{"formula": "S_O defect near the amorphous HfO2/1L MoS2 interface", "case": "1.4 Å into the amorphous HfO2 from interface 2, at a site bonded to 3 Hf", "xc": "HSE06+D3(BJ)", "remark": "one site in one model; a metastable level; includes a wider rearrangement of the stack; not converged with the cell's size; an unsure charge correction; this method missed its lab check; includes rebonding", "vertical +6 → +5 transition level above the valence band maximum of monolayer MoS2 [eV]": 1.47, "relaxation energy after the vertical transition from charge +6 to +5 [eV]": 1.03, "configuration-coordinate difference ΔQ between the +6 and +5 charge states [amu^½ Å]": 5.9}
{"formula": "interstitial H near the interface of amorphous SiO2 on monolayer MoS2", "case": "0.4 Å into the monolayer MoS2 from interface 1, bonded to 1 O at charge +1, bonded to 1 S at charge -1", "xc": "HSE06+D3(BJ)", "remark": "one site in one model; this method missed its lab check", "vertical 0 → -1 transition level above the valence band maximum of monolayer MoS2 [eV]": 2.00, "relaxation energy after the vertical transition from charge 0 to -1 [eV]": 0.23, "vertical -1 → 0 transition level above the valence band maximum of monolayer MoS2 [eV]": 1.59, "relaxation energy after the vertical transition from charge -1 to 0 [eV]": 0.19, "configuration-coordinate difference ΔQ between the 0 and -1 charge states [amu^½ Å]": 2.6}
{"formula": "interstitial H near the interface of amorphous Al2O3 on monolayer MoS2", "case": "0.1 Å into the monolayer MoS2 from interface 2, bonded to 1 O at charge +1, bonded to 1 Al at charge -1", "xc": "HSE06+D3(BJ)", "remark": "one site in one model; one charge is only metastable; includes a wider rearrangement of the stack; not converged with the cell's size; its depth differs with its charge; this method missed its lab check; includes rebonding", "vertical 0 → +1 transition level above the valence band maximum of monolayer MoS2 [eV]": 1.15, "relaxation energy after the vertical transition from charge 0 to +1 [eV]": 3.14, "configuration-coordinate difference ΔQ between the +1 and 0 charge states [amu^½ Å]": 11.3}